First-principles data

## step in which adsorbed CHCHCHCHCHO and adsorbed O react to give adsorbed CHCHCCHCHO and adsorbed OH on Ru(0001)
harmonic transition-state theory on rev-vdW-DF2 results
remark: this method missed its lab check on barriers
log10 of the forward rate constant in s⁻¹ (200 °C, per site at unit coverages): -1.1
log10 of the forward rate constant in s⁻¹ (300 °C, per site at unit coverages): 1.4
log10 of the forward rate constant in s⁻¹ (400 °C, per site at unit coverages): 3.2
log10 of the backward rate constant in s⁻¹ (300 °C, per site at unit coverages): 4.3

## the reaction Mo(N(CH3)2)* + H* → Mo* + HN(CH3)2* on Mo(110)
harmonic transition-state theory on r²SCAN+rVV10//rev-vdW-DF2 results
remark: the same calculation in rev-vdW-DF2 missed its lab check on barriers; the saddle is only one stage's, and another may be higher; DFT didn't follow the whole path
log10 of the forward rate constant in s⁻¹ (200 °C, per site at unit coverages): -0.4
log10 of the forward rate constant in s⁻¹ (300 °C, per site at unit coverages): 2.1
log10 of the forward rate constant in s⁻¹ (400 °C, per site at unit coverages): 3.8
log10 of the backward rate constant in s⁻¹ (300 °C, per site at unit coverages): 8.8

## surface reaction C2H6_ads → C2H5_ads + H_ads on single-crystal Rh(211)
harmonic transition-state theory on RPBE//rev-vdW-DF2 results
remark: the reactant is unbound in this method, so this means little
log10 of the forward rate constant in s⁻¹ (200 °C): 6.0
log10 of the forward rate constant in s⁻¹ (300 °C): 7.1
log10 of the forward rate constant in s⁻¹ (400 °C): 7.8

## reaction N2H4* → 2 NH2* on Ir(111) precovered with 1.2 (MeCp) per nm², 1.61 nm² surface supercell
harmonic transition-state theory on rev-vdW-DF2 results
remark: this method missed its lab check on clean surfaces' barriers
log10 of the forward rate constant in s⁻¹ (200 °C): 9.7
log10 of the forward rate constant in s⁻¹ (300 °C): 10.1
log10 of the forward rate constant in s⁻¹ (400 °C): 10.4
log10 of the backward rate constant in s⁻¹ (300 °C, per site at unit coverages): 1.3

## dissociation of adsorbed Al(CH3)F into adsorbed Al(CH3) and F on the Al/Rh-terminated RhAl(110) surface
harmonic transition-state theory on optB88-vdW//rev-vdW-DF2 results
remark: the same calculation in rev-vdW-DF2 missed its lab check on barriers
log10 of the forward rate constant in s⁻¹ (200 °C): 5.4
log10 of the forward rate constant in s⁻¹ (300 °C): 6.8
log10 of the forward rate constant in s⁻¹ (400 °C): 7.7
log10 of the backward rate constant in s⁻¹ (300 °C, per site at unit coverages): 11.7

## *AlH3 + *NiCl2 → *AlH3Cl + *NiCl on the mixed Al/Ni-terminated NiAl(110) surface
harmonic transition-state theory on optB88-vdW//rev-vdW-DF2 results
remark: the same calculation in rev-vdW-DF2 missed its lab check on barriers; the saddle has no imaginary mode on a rigid slab; close to its periodic image, so may depend on the cell's size; the saddle is only one stage's, and another may be higher; DFT didn't follow the whole path
log10 of the forward rate constant in s⁻¹ (200 °C, per site at unit coverages): 10.9
log10 of the forward rate constant in s⁻¹ (300 °C, per site at unit coverages): 11.3
log10 of the forward rate constant in s⁻¹ (400 °C, per site at unit coverages): 11.6
log10 of the backward rate constant in s⁻¹ (300 °C, per site at unit coverages): 7.8

## SiBrCl_ads → SiCl_ads + Br_ads on silicon-terminated tetragonal MoSi2(112)
harmonic transition-state theory on RPBE//rev-vdW-DF2 results
log10 of the forward rate constant in s⁻¹ (200 °C): 10.5
log10 of the forward rate constant in s⁻¹ (300 °C): 10.8
log10 of the forward rate constant in s⁻¹ (400 °C): 11.1

## the reaction SiH3N(CH3)2* → N(CH3)2* + SiH3* on Si-terminated NiSi2(111)
harmonic transition-state theory on rev-vdW-DF2 results
remark: this method missed its lab check on barriers; only an estimate, as no saddle converged
log10 of the forward rate constant in s⁻¹ (200 °C): 9.1
log10 of the forward rate constant in s⁻¹ (300 °C): 9.7
log10 of the forward rate constant in s⁻¹ (400 °C): 10.1
log10 of the backward rate constant in s⁻¹ (300 °C, per site at unit coverages): 3.4
log10 of the reaction probability per collision from the gas (300 °C): -1.0

## reaction Ru(C6H6)* → Ru(cyclo[CCHCHCHCHCH])* + H* on Al-terminated RuAl(100)
harmonic transition-state theory on r²SCAN+rVV10//rev-vdW-DF2 results
remark: the same calculation in rev-vdW-DF2 missed its lab check on barriers
log10 of the forward rate constant in s⁻¹ (200 °C): -10.9
log10 of the forward rate constant in s⁻¹ (300 °C): -6.8
log10 of the forward rate constant in s⁻¹ (400 °C): -3.9
log10 of the backward rate constant in s⁻¹ (300 °C, per site at unit coverages): 3.5

## CHNH2* → NH2* + CH* reaction on aluminum-terminated γ-TiAl(110)
harmonic transition-state theory on r²SCAN+rVV10//rev-vdW-DF2 results
remark: the same calculation in rev-vdW-DF2 missed its lab check on barriers; the slab's lower magnetic state isn't used
log10 of the forward rate constant in s⁻¹ (200 °C): 8.2
log10 of the forward rate constant in s⁻¹ (300 °C): 9.1
log10 of the forward rate constant in s⁻¹ (400 °C): 9.7
log10 of the backward rate constant in s⁻¹ (300 °C, per site at unit coverages): -4.7